Relaxed structures from a DFT study of these cases:
- an O vacancy with added 2 H near the interface of orthorhombic Hf0.5Zr0.5O2(100) on amorphous SiO2
- an O vacancy near the interface of orthorhombic Hf0.5Zr0.5O2(100) on amorphous SiO2

They can include metastable forms and reference structures, such as a clean host or a free molecule. Learned potentials proposed many of the starting structures, and made any amorphous part.

A periodic cell (H2Hf25O173Si37Zr25), relaxed in r2SCAN:
262
Lattice="11.3069 0 0 0.0483 11.343 0 0 0 25.8547" pbc="T T T"
O 11.182 10.274 0.022
O 6.732 1.059 0.146
O 2.885 6.004 0.164
O 4.952 7.651 0.23
O 9.307 1.862 0.256
O 0.356 6.777 0.299
O 7.271 8.841 0.25
O 4.892 4.117 0.39
O 2.443 10.91 0.354
Zr 9.117 4.108 0.929
Zr 2.42 1.839 0.958
Hf 1.099 4.978 0.961
Hf 3.552 9.286 1.042
Zr 11.294 8.604 1.173
Hf 5.916 2.771 1.344
Zr 4.649 5.833 1.299
Zr 6.832 10.692 1.273
Hf 10.462 0.609 1.434
Hf 8.238 7.389 1.382
O 8.797 10.735 1.736
O 4.255 1.594 1.774
O 10.917 3.674 1.821
O 6.604 6.191 1.843
O 1.86 8.438 1.868
O 7.688 3.315 2.414
O 5.318 10.08 2.403
O 0.934 1.085 2.463
O 2.026 3.404 2.452
O 9.913 7.923 2.542
O 8.902 5.602 2.571
O 6.483 1.02 2.739
O 3.197 5.579 2.658
O 4.159 7.912 2.652
O 11.038 10.23 2.679
O 0.697 6.119 2.927
O 5.286 4.033 2.992
O 7.486 8.665 2.958
O 3.006 10.726 3.024
O 9.781 1.615 3.104
Zr 4.594 0.506 3.618
Zr 0.258 2.85 3.62
Zr 7.062 5.114 3.642
Zr 2.423 7.329 3.618
Zr 9.266 9.694 3.715
Hf 7.945 1.811 4.017
Hf 3.428 4.077 4.021
Hf 10.303 6.298 4.01
Hf 5.65 8.589 3.956
Hf 1.253 10.882 3.982
O 3.494 1.986 4.458
O 10.328 4.238 4.512
O 5.818 6.527 4.457
O 1.239 8.791 4.492
O 8.086 11.097 4.52
O 0.502 1.282 5.037
O 9.569 8.089 5.049
O 5.062 10.337 5.032
O 7.292 3.556 5.055
O 2.75 5.813 5.123
O 1.677 3.554 5.24
O 8.467 5.829 5.216
O 6.18 1.295 5.338
O 3.94 8.083 5.258
O 10.71 10.383 5.272
O 4.683 4.251 5.717
O 0.182 6.519 5.715
O 6.959 8.809 5.67
O 2.469 11.081 5.718
O 9.163 2.014 5.758
Zr 2.303 1.801 6.294
Zr 9.102 4.083 6.301
Zr 4.571 6.347 6.285
Zr 0.071 8.631 6.273
Zr 6.849 10.889 6.292
Hf 10.363 0.633 6.616
Hf 8.12 7.426 6.59
Hf 3.648 9.679 6.615
Hf 5.854 2.878 6.669
Hf 1.361 5.136 6.663
O 6.429 6.23 7.105
O 1.925 8.554 7.126
O 4.133 1.739 7.19
O 10.944 3.974 7.168
O 8.676 10.836 7.172
O 0.821 1.133 7.615
O 9.886 7.958 7.644
O 7.619 3.436 7.726
O 3.143 5.659 7.7
O 5.399 10.238 7.667
O 8.779 5.691 7.848
O 11.033 10.221 7.835
O 4.277 7.983 7.865
O 6.52 1.164 7.994
O 1.985 3.397 7.953
O 0.745 6.269 8.348
O 7.508 8.566 8.327
O 9.756 1.758 8.429
O 5.231 3.956 8.43
O 3.055 10.817 8.38
Zr 6.937 5.227 8.922
Zr 2.5 7.439 8.888
Zr 9.21 9.749 8.896
Zr 4.734 0.647 8.98
Zr 0.166 2.893 8.965
Hf 10.204 6.434 9.189
Hf 1.209 10.839 9.158
Hf 5.697 8.714 9.295
Hf 7.924 1.937 9.365
Hf 3.417 4.048 9.361
O 5.688 6.617 9.685
O 1.2 8.778 9.653
O 10.305 4.369 9.836
O 3.51 1.976 9.996
O 8.269 11.286 9.973
O 0.602 1.223 10.138
O 9.601 8.168 10.243
O 2.715 5.831 10.269
O 5.141 10.468 10.274
O 7.292 3.715 10.429
O 8.404 5.994 10.41
O 10.702 10.393 10.376
O 3.883 8.212 10.544
O 6.177 1.467 10.658
O 1.588 3.554 10.655
O 7.021 8.966 10.945
O 11.3 6.559 11.034
O 4.653 4.306 11.065
O 2.249 10.855 11.13
O 9.16 2.223 11.155
Zr 2.157 1.577 11.539
Zr 9.037 4.297 11.512
Zr 4.448 6.414 11.461
Zr 0.134 8.683 11.461
Hf 10.006 0.436 11.685
Zr 6.742 10.975 11.703
Hf 8.239 7.581 11.847
Hf 1.216 5.276 11.879
Hf 5.896 3.059 12.137
O 6.385 6.405 12.162
O 1.834 8.242 12.292
Hf 3.359 9.525 12.295
O 10.845 4.006 12.566
O 8.47 11.141 12.609
O 0.255 1.505 12.659
O 2.997 5.822 12.849
O 9.886 8.218 12.906
O 3.467 1.023 12.973
O 8.775 5.837 13.009
O 10.986 10.357 12.96
O 5.16 10.406 13.1
O 6.077 1.287 13.181
O 4.612 7.77 13.186
O 1.87 3.303 13.312
O 7.444 3.833 13.253
Si 0.257 2.889 13.478
O 7.287 8.329 13.535
O 4.523 3.45 13.598
Si 6.106 7.274 13.576
Si 4.774 0.516 13.801
O 0.789 5.886 13.797
Si 10.344 9.313 14.039
Si 7.809 5.184 14.162
O 2.704 9.896 14.155
Si 2.272 6.152 14.339
Si 3.153 3.541 14.408
O 6.488 6.061 14.628
O 0.317 8.747 14.833
O 11.012 2.692 14.941
O 2.888 4.92 15.2
O 2.554 7.476 15.191
Si 1.893 8.959 15.173
O 9.227 9.651 15.164
O 4.699 0.654 15.427
O 2.848 2.388 15.506
O 8.69 4.989 15.499
O 0.415 0.336 16.036
H 7.24 0.802 16.152
Si 11.076 1.792 16.291
Si 4.081 1.835 16.386
O 9.518 7.374 16.433
O 5.106 3.106 16.536
Si 9.447 5.782 16.707
Si 9.257 8.963 16.653
O 1.837 9.569 16.691
O 9.57 1.528 16.759
O 10.885 5.087 16.975
Si 8.032 1.466 17.186
Si 0.611 10.507 17.172
O 0.546 2.671 17.393
O 7.55 2.998 17.413
O 10.514 9.686 17.41
O 7.85 9.175 17.48
Si 6.074 3.545 17.764
O 3.629 1.435 17.894
Si 11.213 3.97 18.129
O 6.16 5.125 18.115
O 8.707 5.561 18.115
O 0.963 11.297 18.541
O 7.855 0.663 18.573
H 10.021 3.546 18.865
Si 7.142 8.907 18.95
Si 7.387 5.781 18.984
O 5.538 2.75 19.063
O 0.988 4.534 19.174
O 5.537 9.139 19.242
O 7.295 7.347 19.27
Si 4.209 1.883 19.361
O 1.436 7.07 19.715
Si 8.425 0.027 19.935
O 10.018 0.072 19.954
O 7.938 9.842 20.013
Si 0.306 11.031 19.992
O 4.64 0.554 20.146
O 0.506 9.462 20.242
Si 1.338 5.574 20.327
O 3.277 2.724 20.41
O 7.523 5.042 20.406
O 3.117 8.944 20.492
Si 1.603 8.376 20.659
Si 4.736 8.9 20.657
O 2.768 5.218 20.966
O 0.946 0.56 21.15
O 7.933 0.906 21.183
O 5.153 4.313 21.239
O 5.175 7.508 21.366
Si 3.616 3.95 21.456
O 0.278 5.591 21.568
Si 4.683 0.229 21.736
Si 6.653 4.623 21.697
O 5.162 10.024 21.753
O 1.16 7.976 22.17
O 7.333 3.29 22.285
O 3.246 0.438 22.386
Si 7.257 1.688 22.396
O 5.725 1.186 22.519
Si 1.677 0.708 22.569
O 6.548 5.81 22.797
Si 0.509 6.621 22.812
Si 5.484 7.034 22.887
O 3.397 3.7 23.048
O 1.401 2.181 23.179
O 4.126 6.651 23.662
O 10.442 6.736 23.654
O 1.203 10.957 23.66
O 8.085 1.356 23.757
O 6.186 8.226 23.751
O 1.647 6.161 23.85
Si 2.532 2.876 24.15
Si 2.848 6.921 24.656
O 3.323 1.742 24.971
O 2.674 8.456 25.14
Si 10.21 6.432 25.25
Si 7.929 1.885 25.256
Si 5.888 8.677 25.254
Si 1.132 11.109 25.252
O 1.892 3.591 25.513
O 10.701 4.787 25.521
O 7.446 3.392 25.613
O 5.211 10.103 25.631
O 0.594 1.232 25.79
O 8.654 5.89 25.797
O 9.695 7.978 25.831

A periodic cell (H2Hf25O173Si37Zr25, charge +4), relaxed in r2SCAN:
262
Lattice="11.3069 0 0 0.0483 11.343 0 0 0 25.8547" pbc="T T T"
O 9.717 7.984 0.033
O 6.743 1.085 0.15
O 2.878 5.986 0.102
O 11.215 10.272 0.053
O 9.312 1.902 0.29
O 0.377 6.798 0.325
O 4.941 7.669 0.253
O 7.277 8.835 0.258
O 2.489 10.945 0.318
O 4.881 4.149 0.389
Zr 2.398 1.846 0.993
Zr 9.114 4.112 0.972
Hf 1.115 5.001 1.04
Hf 3.621 9.375 1.147
Zr 11.324 8.624 1.224
Hf 5.915 2.786 1.343
Zr 4.661 5.863 1.307
Zr 6.852 10.713 1.251
Hf 10.464 0.616 1.431
Hf 8.235 7.401 1.419
O 8.807 10.739 1.737
O 4.248 1.605 1.776
O 10.932 3.693 1.842
O 6.61 6.196 1.854
O 1.908 8.463 1.858
O 7.683 3.327 2.436
O 5.34 10.091 2.409
O 0.943 1.084 2.466
O 2.027 3.395 2.46
O 3.14 5.583 2.594
O 8.902 5.611 2.596
O 9.921 7.934 2.571
O 6.486 1.038 2.736
O 4.183 7.91 2.691
O 11.046 10.241 2.7
O 0.692 6.149 2.927
O 5.277 4.072 2.981
O 7.497 8.664 2.988
O 3.026 10.713 2.986
O 9.792 1.623 3.111
Zr 4.627 0.525 3.634
Zr 0.251 2.848 3.645
Zr 2.44 7.334 3.643
Zr 7.069 5.119 3.662
Zr 9.276 9.704 3.733
Hf 7.956 1.819 4.025
Hf 3.434 4.084 4.004
Hf 10.302 6.316 4.03
Hf 5.673 8.593 3.99
Hf 1.271 10.887 3.992
O 3.506 1.993 4.458
O 10.348 4.252 4.53
O 5.834 6.538 4.475
O 1.26 8.802 4.493
O 8.088 11.107 4.532
O 0.521 1.28 5.049
O 7.305 3.56 5.066
O 2.773 5.81 5.095
O 9.577 8.101 5.07
O 5.073 10.346 5.053
O 1.688 3.556 5.243
O 8.481 5.835 5.234
O 6.173 1.304 5.328
O 3.946 8.086 5.289
O 10.73 10.388 5.286
O 4.693 4.253 5.707
O 0.212 6.538 5.713
O 6.967 8.82 5.706
O 2.502 11.087 5.71
O 9.183 2.019 5.763
Zr 2.322 1.807 6.296
Zr 9.122 4.087 6.311
Zr 4.591 6.34 6.289
Zr 0.079 8.638 6.283
Zr 6.859 10.906 6.298
Hf 10.38 0.64 6.624
Hf 8.137 7.426 6.599
Hf 3.666 9.685 6.638
Hf 5.873 2.893 6.663
Hf 1.372 5.134 6.651
O 6.448 6.235 7.116
O 4.15 1.752 7.224
O 10.961 3.988 7.19
O 1.923 8.6 7.167
O 8.69 10.843 7.18
O 0.844 1.134 7.626
O 7.639 3.443 7.729
O 3.144 5.667 7.674
O 9.898 7.966 7.658
O 5.429 10.243 7.731
O 8.81 5.696 7.866
O 4.28 7.989 7.892
O 11.043 10.219 7.86
O 6.537 1.17 7.973
O 2.004 3.4 7.955
O 0.759 6.299 8.339
O 9.784 1.766 8.439
O 5.257 3.982 8.418
O 7.523 8.557 8.358
O 3.081 10.844 8.382
Zr 6.961 5.234 8.919
Zr 2.494 7.426 8.878
Zr 9.213 9.755 8.885
Zr 4.756 0.663 8.973
Zr 0.194 2.906 8.971
Hf 1.233 10.865 9.146
Hf 10.232 6.447 9.201
Hf 7.945 1.937 9.341
Hf 3.449 4.046 9.348
Hf 5.716 8.706 9.295
O 5.721 6.653 9.694
O 1.275 8.805 9.77
O 10.414 4.426 9.9
O 3.559 1.978 10.028
O 8.244 11.265 9.965
O 0.618 1.235 10.166
O 2.755 5.817 10.235
O 9.639 8.18 10.262
O 7.327 3.708 10.41
O 8.444 5.985 10.41
O 10.704 10.412 10.395
O 5.024 10.461 10.417
O 6.207 1.453 10.621
O 1.641 3.527 10.647
O 3.863 8.214 10.577
O 7.008 8.982 10.962
O 9.177 2.207 11.144
O 4.702 4.321 11.053
O 0.153 6.684 11.055
O 2.266 10.895 11.063
Zr 2.188 1.589 11.546
Zr 9.046 4.287 11.531
Zr 4.482 6.398 11.466
Zr 0.084 8.765 11.457
Hf 10.067 0.475 11.717
Zr 6.85 11.002 11.701
Hf 1.2 5.225 11.831
Hf 8.215 7.55 11.829
Hf 3.684 9.748 11.997
Hf 5.947 3.051 12.093
O 6.409 6.363 12.168
O 10.871 3.964 12.527
O 8.541 11.141 12.634
O 0.29 1.47 12.703
O 1.985 8.623 12.654
O 2.944 5.889 12.77
O 9.844 8.221 12.849
O 3.501 0.73 12.935
O 8.806 5.818 13.006
O 11.004 10.304 12.993
O 6.128 1.263 13.125
O 7.477 3.817 13.237
O 4.645 7.74 13.188
O 5.286 10.341 13.18
O 1.891 3.238 13.305
Si 0.262 2.877 13.492
O 4.492 3.288 13.498
O 7.305 8.285 13.538
Si 6.122 7.224 13.599
O 2.299 9.586 13.749
Si 4.871 0.488 13.811
O 0.794 5.808 13.775
Si 10.247 9.276 14.032
Si 7.861 5.153 14.185
Si 2.278 6.082 14.298
Si 3.183 3.451 14.389
O 6.521 6.013 14.634
O 0.156 8.542 14.821
O 10.946 2.752 14.925
O 2.988 4.877 15.102
O 9.154 9.643 15.143
O 2.509 7.401 15.194
Si 1.696 8.777 15.153
O 4.77 0.648 15.419
O 2.868 2.316 15.491
O 8.755 4.981 15.505
O 0.379 0.426 15.978
Si 11.038 1.876 16.297
Si 4.121 1.811 16.394
O 5.067 3.138 16.504
O 9.42 7.387 16.495
O 1.811 9.674 16.473
Si 9.513 5.785 16.718
Si 9.211 8.989 16.656
O 9.562 1.565 16.819
O 11.042 5.266 16.792
Si 0.579 10.585 17.087
O 0.562 2.776 17.329
O 7.495 2.966 17.322
O 10.531 9.702 17.32
H 2.122 4.771 17.427
O 7.828 9.255 17.477
Si 6.064 3.566 17.717
Si 0.746 4.349 17.682
O 3.694 1.379 17.893
Si 8.599 2.035 18.027
O 6.228 5.147 18.033
O 8.836 5.409 18.134
O 0.964 11.317 18.473
O 7.888 0.725 18.67
Si 7.47 5.738 18.931
Si 7.149 8.877 18.93
O 5.532 2.809 19.044
H 9.354 2.76 19.056
O 7.429 7.317 19.165
O 5.54 9.04 19.209
O 0.43 4.475 19.267
Si 4.266 1.859 19.359
O 1.254 6.952 19.675
Si 0.331 10.986 19.934
O 10.083 11.315 19.946
O 7.899 9.806 20.029
Si 8.484 11.309 19.993
O 0.563 9.414 20.094
O 4.745 0.561 20.17
Si 1.064 5.479 20.335
O 3.276 2.659 20.384
O 7.473 5.02 20.373
O 3.112 8.729 20.383
Si 1.568 8.27 20.561
Si 4.719 8.793 20.602
O 2.532 5.079 20.863
O 0.982 0.475 21.12
O 5.03 4.426 21.189
O 8.015 0.812 21.285
O 5.231 7.439 21.339
Si 3.522 3.939 21.381
Si 6.565 4.594 21.635
O 0.113 5.576 21.644
Si 4.702 0.159 21.741
O 5.047 9.927 21.718
O 1.115 7.969 22.101
O 7.167 3.212 22.187
O 3.27 0.451 22.396
Si 7.251 1.627 22.413
Si 1.688 0.649 22.541
O 5.774 1.002 22.604
O 6.537 5.739 22.799
Si 0.447 6.657 22.796
Si 5.518 6.996 22.865
O 3.311 3.726 22.994
O 1.382 2.106 23.197
O 4.123 6.659 23.624
O 10.418 6.819 23.689
O 1.229 10.908 23.659
O 8.125 1.443 23.776
O 1.613 6.189 23.81
O 6.195 8.184 23.763
Si 2.482 2.898 24.103
Si 2.841 6.899 24.584
O 3.371 1.858 24.987
O 2.666 8.408 25.182
Si 1.145 11.105 25.24
Si 7.939 1.929 25.269
Si 10.219 6.455 25.252
Si 5.891 8.667 25.251
O 1.842 3.604 25.493
O 10.726 4.821 25.558
O 5.219 10.1 25.642
O 7.44 3.426 25.661
O 0.61 1.231 25.785
O 8.683 5.898 25.827

A periodic cell (H2Hf25O173Si37Zr25), relaxed in r2SCAN:
262
Lattice="11.3069 0 0 0.0483 11.343 0 0 0 25.8547" pbc="T T T"
O 9.682 8.006 0.024
O 11.189 10.28 0.037
O 6.73 1.073 0.143
O 2.874 6.011 0.171
O 4.945 7.647 0.227
O 9.304 1.882 0.261
O 0.34 6.79 0.328
O 7.263 8.839 0.252
O 4.874 4.117 0.399
O 2.451 10.926 0.363
Zr 2.425 1.854 0.942
Zr 9.11 4.128 0.94
Hf 1.09 4.977 0.94
Hf 3.559 9.3 1.049
Zr 11.294 8.619 1.2
Zr 4.647 5.839 1.3
Zr 6.834 10.7 1.26
Hf 10.462 0.622 1.432
Hf 5.914 2.781 1.354
Hf 8.231 7.407 1.41
O 8.797 10.745 1.734
O 4.254 1.596 1.767
O 10.915 3.686 1.816
O 6.598 6.198 1.856
O 1.866 8.452 1.874
O 7.692 3.326 2.423
O 2.03 3.423 2.431
O 5.32 10.092 2.393
O 0.941 1.098 2.457
O 8.901 5.615 2.581
O 9.915 7.934 2.57
O 6.487 1.029 2.736
O 3.215 5.594 2.674
O 4.163 7.925 2.655
O 11.036 10.248 2.688
O 0.706 6.127 2.935
O 5.291 4.032 3
O 7.485 8.682 2.967
O 3.012 10.731 3.029
O 9.786 1.627 3.105
Zr 4.599 0.516 3.615
Zr 0.266 2.862 3.614
Zr 2.426 7.338 3.621
Zr 7.063 5.123 3.652
Zr 9.271 9.707 3.728
Hf 7.949 1.822 4.018
Hf 3.432 4.087 4.025
Hf 10.312 6.308 4.017
Hf 5.65 8.6 3.959
Hf 1.259 10.895 3.983
O 3.492 1.993 4.451
O 10.333 4.244 4.511
O 5.823 6.539 4.464
O 1.24 8.802 4.494
O 8.089 11.11 4.521
O 0.508 1.294 5.035
O 5.066 10.347 5.029
O 7.298 3.564 5.061
O 2.754 5.824 5.131
O 9.572 8.102 5.062
O 1.681 3.565 5.234
O 8.473 5.837 5.22
O 6.181 1.306 5.333
O 3.944 8.093 5.261
O 10.716 10.394 5.276
O 4.688 4.26 5.716
O 0.186 6.528 5.721
O 6.963 8.819 5.673
O 2.473 11.09 5.721
O 9.167 2.022 5.759
Zr 2.309 1.811 6.293
Zr 9.112 4.091 6.303
Zr 4.577 6.357 6.288
Zr 0.078 8.641 6.277
Zr 6.855 10.9 6.292
Hf 10.37 0.644 6.617
Hf 8.126 7.436 6.593
Hf 3.653 9.689 6.617
Hf 5.864 2.887 6.667
Hf 1.37 5.144 6.666
O 6.435 6.236 7.107
O 1.932 8.561 7.128
O 4.14 1.746 7.186
O 10.954 3.98 7.168
O 8.685 10.842 7.169
O 0.83 1.141 7.614
O 9.895 7.966 7.647
O 7.629 3.443 7.727
O 3.153 5.665 7.702
O 5.405 10.246 7.663
O 8.787 5.699 7.848
O 11.042 10.23 7.836
O 1.996 3.404 7.948
O 4.284 7.991 7.868
O 6.531 1.171 7.984
O 0.756 6.277 8.349
O 7.515 8.574 8.327
O 9.768 1.762 8.43
O 5.242 3.96 8.428
O 3.063 10.825 8.382
Zr 6.948 5.234 8.922
Zr 2.509 7.446 8.891
Zr 9.219 9.755 8.895
Zr 4.747 0.656 8.975
Zr 0.179 2.898 8.965
Hf 10.212 6.442 9.188
Hf 1.218 10.846 9.159
Hf 5.705 8.722 9.295
Hf 7.934 1.943 9.36
Hf 3.429 4.053 9.36
O 5.7 6.625 9.686
O 1.21 8.787 9.654
O 10.316 4.374 9.831
O 3.52 1.979 9.996
O 8.27 11.289 9.964
O 0.617 1.229 10.14
O 9.608 8.175 10.242
O 2.729 5.838 10.265
O 5.156 10.478 10.264
O 7.306 3.722 10.428
O 8.415 5.997 10.41
O 10.71 10.402 10.376
O 6.187 1.478 10.642
O 1.603 3.559 10.648
O 3.896 8.221 10.554
O 7.025 8.964 10.947
O 11.313 6.568 11.026
O 4.668 4.311 11.059
O 2.258 10.856 11.137
O 9.168 2.223 11.154
Zr 2.174 1.578 11.54
Zr 9.05 4.301 11.512
Zr 4.466 6.42 11.46
Zr 0.142 8.689 11.46
Hf 10.018 0.44 11.689
Zr 6.755 10.979 11.688
Hf 8.246 7.58 11.847
Hf 1.228 5.283 11.864
Hf 5.924 3.069 12.127
O 6.399 6.391 12.168
O 1.839 8.246 12.299
Hf 3.364 9.528 12.311
O 10.865 4.008 12.545
O 8.482 11.128 12.598
O 0.268 1.504 12.663
O 3.005 5.835 12.834
O 9.897 8.213 12.896
O 3.481 1.015 12.977
O 8.799 5.835 13.01
O 10.995 10.354 12.962
O 5.176 10.404 13.095
O 6.098 1.287 13.153
O 4.629 7.756 13.203
O 1.887 3.298 13.303
O 7.475 3.83 13.255
Si 0.269 2.896 13.467
O 7.3 8.314 13.538
O 4.543 3.444 13.582
Si 6.124 7.255 13.587
Si 4.802 0.518 13.789
O 0.801 5.884 13.785
Si 10.342 9.308 14.034
Si 7.849 5.175 14.175
O 2.706 9.891 14.171
Si 2.282 6.163 14.323
Si 3.175 3.536 14.391
O 6.521 6.045 14.637
O 0.308 8.742 14.839
O 11.006 2.729 14.927
O 9.209 9.631 15.14
O 2.911 4.924 15.166
O 2.539 7.475 15.207
Si 1.88 8.964 15.189
O 4.755 0.668 15.414
O 2.871 2.386 15.497
O 8.744 4.995 15.507
O 0.413 0.389 16.028
Si 11.085 1.853 16.293
Si 4.115 1.835 16.369
O 5.092 3.141 16.519
O 9.455 7.383 16.51
Si 9.219 8.987 16.645
Si 9.52 5.779 16.715
O 1.802 9.599 16.697
O 9.588 1.569 16.79
O 11.04 5.241 16.808
Si 0.571 10.549 17.157
O 7.526 2.965 17.336
O 0.568 2.764 17.354
O 7.803 9.22 17.446
O 10.478 9.723 17.384
H 2.12 4.765 17.489
Si 6.087 3.549 17.726
Si 0.742 4.337 17.71
O 3.689 1.403 17.877
Si 8.634 2.017 18.006
O 6.241 5.129 18.056
O 8.846 5.4 18.139
O 0.829 0.012 18.531
O 7.916 0.702 18.635
Si 7.487 5.724 18.944
Si 7.122 8.85 18.897
O 5.564 2.777 19.048
H 9.393 2.717 19.05
O 7.437 7.303 19.169
O 5.509 8.977 19.185
Si 4.274 1.849 19.343
O 0.405 4.472 19.297
O 1.245 6.936 19.712
O 7.83 9.801 20.004
Si 0.284 10.978 19.987
Si 8.435 11.294 19.989
O 10.026 11.254 20.041
O 4.746 0.535 20.134
O 0.56 9.41 20.128
O 3.299 2.646 20.379
O 7.49 5.015 20.391
Si 1.054 5.463 20.374
O 3.101 8.716 20.392
Si 1.558 8.259 20.593
Si 4.708 8.76 20.601
O 2.521 5.039 20.881
O 5.028 4.441 21.144
O 0.903 0.497 21.16
O 7.918 0.818 21.25
Si 3.536 3.918 21.396
O 5.206 7.415 21.353
Si 6.549 4.602 21.639
Si 4.672 0.137 21.709
O 0.123 5.565 21.693
O 5.068 9.915 21.683
O 1.113 7.956 22.128
O 7.127 3.208 22.19
O 3.222 0.386 22.313
Si 7.193 1.623 22.414
Si 1.665 0.669 22.556
O 5.71 1.007 22.589
O 6.507 5.73 22.808
Si 0.456 6.65 22.854
Si 5.477 6.984 22.894
O 3.386 3.681 23.002
O 1.403 2.151 23.149
O 4.098 6.649 23.657
O 10.409 6.828 23.706
O 1.215 10.936 23.673
O 8.079 1.421 23.76
O 6.187 8.181 23.75
O 1.616 6.196 23.869
Si 2.523 2.867 24.118
Si 2.834 6.935 24.666
O 3.32 1.744 24.949
O 2.671 8.47 25.148
Si 5.885 8.666 25.246
Si 7.924 1.913 25.267
Si 10.191 6.464 25.284
Si 1.138 11.111 25.261
O 1.881 3.598 25.474
O 10.684 4.811 25.515
O 7.436 3.415 25.633
O 5.212 10.097 25.613
O 0.596 1.238 25.784
O 8.641 5.913 25.818
